Calculated properties

Nb2N (P-31m), vacancy-mediated germanium diffusion, on Nb's site, paired with a vacancy of Nb by RPBE on r2SCAN geometries (remark: not checked against measurements) → solute–vacancy binding energy (positive = attractive) 0.78 eV
cleavage of the Ge-H bond of GeH2(SiH3)-H (a cluster model of SiGe) by HF2⁻ with NH4⁺ in aqueous solution, 3 further explicit waters, etchant at 1 mol/L, its parts already together, direct path with no adduct by PBE0-D3(BJ)/SMD//B3LYP-D4 (remark: this method missed its lab check; ωB97M-V's barriers for Ge and SiGe are far above those from measured etch rates) → free energy of activation ΔG_act (25 °C, max. rise from reactants or any prior minimum) 127.4 kJ/mol, log₁₀(k_TST/s⁻¹) per bond (25 °C, [preassociated etchant] = 1 M) -9.5
Si(OH)3–CH3 + H3O⁺(aq) (Si–C acid hydrolysis, low-k OSG cluster model), 2 further explicit waters, etchant at 1 mol/L, dissociative path by DLPNO-CCSD(T)/CBS//B3LYP-D4 plus ωB97M-V/SMD solvation (remark: this method missed its lab check; in ωB97M-V/SMD it lies below a neighboring minimum, so is no barrier from that side; probably too high, as the hydronium must stay beside the bond) → relative Gibbs energy of TS2 (hydrogen transfer, 25 °C, separated reactants as zero) 139.6 kJ/mol
amorphous InGaZnO4 of low density (4.75 g/cm³), Zn atom (neighbours O at 1.93, 1.93 and 2.00 Å; H at 1.75 Å; nearest metal Ga at 2.85 Å; 1.75 Å from the defect) at an O vacancy holding one H (charge 0; as H on metal; the missing O was bonded to 3 In; nearest metals In at 1.8 Å, In at 2.0 Å, In at 2.2 Å, Zn at 3.1 Å and Zn at 3.3 Å) by r2SCAN (remark: a learned potential made the glass; it may ionize in a larger cell; this form is never the stable one in HSE06) → l = 0 component of the spin population in the atom's PAW augmentation sphere 0.013 electrons, atomic p spin population (PAW sphere) 0.020 electrons, d-orbital spin population in the atom's PAW sphere 0.008 electrons